Simulation summary

Ti5Ru3 (P4/mmm) by r²SCAN => volume 15 Å³/atom
Cu4P6N12O (I-43m) by HSE03 => net magnetic moment 0.2 μB/atom
TiPtAl2 (No. 123) by LDA => volume 15 Å³/atom
Zr8Ir5RhFe2 (Cm) by PBEsol => density 11.39 g/cm³, mean distance to the nearest neighbour 2.599 Å, lattice constant a 10.60 Å, lattice constant b 8.766 Å, lattice constant c 7.918 Å, β of the conventional cell 131.0 °
Co5Ni3 (No. 119) by MACE-MPA-0 (machine-learned potential) => shear modulus (Hill average) 116.1 GPa, Young's modulus (Hill average) 296.1 GPa, elastic constant C11 323.1 GPa, elastic constant C12 162.1 GPa, elastic constant C13 169.6 GPa, elastic constant C33 328.9 GPa
Ni6Ga2In (No. 12) by PBEsol => volume 12 Å³/atom
CrPt4NiP (No. 123) by PET-OMat-S (machine-learned potential) => bulk modulus 188 GPa
bromoform (CHBr3) (No. 173), at 4.5 GPa by rVV10 (remark: without LO-TO splitting) => highest zone-center phonon frequency 3094 cm-1
ZrVSb (No. 139) by PET-MAD-S 1.6 (machine-learned potential) (remark: without LO-TO splitting) => highest zone-center phonon frequency 263 cm-1
Mg2HfZrN4 (No. 10) by rev-vdW-DF2 => formation energy -1.6 eV/atom
HfTiVTe6 (P3m1) by TM => density of states within about 0.2 eV of the Fermi level 0.556 states/eV per atom, spin polarisation near the Fermi level 43.82 %, largest spin moment on one atom 1.476 μB
HgIn2S4 (No. 82) by PBEsol => elastic Debye temperature 196.0 K
CaBi2SnO6 (No. 187) by r²SCAN => formation energy -1.7 eV/atom
AuVF6 (No. 148) by PBEsol+U => calculated smallest direct gap 0.928 eV
C6H12O6Re2S2 (P-1), at 4 GPa by HSE06 => calculated smallest direct gap 3.097 eV, hole mass (harmonic mean over directions) 3.046 m_e
Ni2GaS3 (No. 8), Cm order by PBEsol => formation energy -0.5 eV/atom